Calculated properties

| compound | case | functional | remark | result |
|---|---|---|---|---|
| Pt at the Σ13 (510) symmetric tilt grain boundary about [001] in bcc Mo | Γ = 1/0.76 atoms/nm² | RPBE | only its sign in r2SCAN was checked against measurements | change in ideal work of separation per segregant atom, Rice-Wang thermodynamic model, segregant at its most favourable site on either fracture surface (negative if embrittling) -0.99 eV |
| Ni-doped Σ27(115)[1-10] STGB in fcc Cu | Γ = 1/1.00 atoms/nm² | DFT-PBEsol | only its sign in r2SCAN was checked against measurements | change in ideal work of separation per segregant atom, Rice-Wang thermodynamic model, segregant at its most favourable site on either fracture surface (negative if embrittling) 0.03 eV |
| nickel at the coincidence-lattice interface of iridium (111) with the tantalum-terminated (0001) face of WC-type TaN | area per solute 1.02 nm², supercell with 16:13 surface cells, rotation angle 13.9°, in-plane strains in TaN of 2.7% and 2.7% | DFT-PBEsol | the same calculation in r2SCAN missed its lab check; an idealized interface, with no sites tried inside the TaN; the conductor would break within itself first | change in Griffith work of interfacial separation per solute atom (Rice-Wang, negative if embrittling), solute on the iridium fracture surface 0.19 eV |
| Al on the Si sublattice at the Σ3 (111)[1-10] symmetric tilt GB of CaF2-type NiSi₂ | Γ = 1/0.88 atoms/nm² | DFT-PBEsol | not checked against measurements | change in ideal work of separation per segregant atom, Rice-Wang thermodynamic model, segregant at its most favourable site on either fracture surface (negative if embrittling) -0.49 eV |
| boron at the coincidence-lattice interface of copper (111) with the tantalum-terminated (0001) face of WC-type TaN | area per solute 0.66 nm², supercell with 4:3 surface cells, rotation angle 30°, in-plane strains in TaN of -0.6% and -0.6% | DFT-PBEsol | the same calculation in r2SCAN missed its lab check; an idealized interface, with no sites tried inside the TaN; the conductor would break within itself first | ΔW_sep per solute atom (Rice-Wang), solute on the TaN fracture surface, negative for embrittlement 0.24 eV |
| W at the Cu/TiN coincidence phase boundary with (111) planes facing each other and Ti-terminated TiN | area per solute 0.66 nm², supercell with 4:3 surface cells, rotation angle 30°, in-plane strains in TiN of -2.4% and -2.4% | DFT-PBEsol | the same calculation in r2SCAN missed its lab check; an idealized interface, with no sites tried inside the TiN; the conductor would break within itself first | ΔW_sep per solute atom (Rice-Wang), solute on the TiN fracture surface, negative for embrittlement 1.80 eV |
| interstitial C at the coincidence interface of C54 TiSi2(001) with two sheets of graphene | 1 solute per 0.59 nm² of interface area, 1:4 surface unit-cell matching, 0.1° relative rotation, graphene strains -2.8% and -3.4%, a ≤ b ≤ c axis order | rev-vdW-DF2 | the same calculation in r2SCAN missed its lab check; an idealized interface, with no sites tried inside the graphene; may depend strongly on the coverage; the fracture surfaces are metastable | ΔW_sep per solute atom (Rice-Wang), solute on the TiSi₂ fracture surface, negative for embrittlement -0.79 eV |
| Sb at the Σ7 (21-30)[0001] symmetric tilt grain boundary in hcp Ru | one solute atom per 0.61 nm² | DFT-PBEsol | only its sign in r2SCAN was checked against measurements; the host has moments that may be an artifact | Δ(2γ_int) per solute atom in the Rice-Wang model, solute in the as-cleaved position (negative = embrittling) -1.02 eV |
| Mn substitution for Ni at the (111) TB in MnP-type NiSi | Γ = 1/1.14 atoms/nm² | DFT-PBEsol | not checked against measurements; the cut leaves faces that lie above the crystal's plain ones | change in ideal work of separation per segregant atom, Rice-Wang thermodynamic model, segregant at its most favourable site on either fracture surface (negative if embrittling) 0.55 eV |
| Al at the coincidence interface of Cu(111) with two sheets of 2H-MoS2 | area per solute 1.04 nm², supercell with 19:12 surface cells, rotation angle 6.6°, in-plane strains in MoS₂ of -0.2% and -0.2% | r2SCAN+rVV10 | the same calculation in r2SCAN missed its lab check; an idealized interface, with no sites tried inside the MoS2 | change in Griffith work of interfacial separation per solute atom (Rice-Wang, negative if embrittling), solute on the copper fracture surface -0.28 eV; areal change in interface separation energy caused by the solute, solute left on the Cu surface -0.04 J m⁻² |